First-principles data

formula  symmetry  functional  result
ZnBe$_{3}$Te$_{4}$  P$\bar{4}$m2, tetragonal  r2SCAN  formation enthalpy -0.48 eV/atom
CaThP2  R-3m  r2SCAN+rVV10  static k value 27.2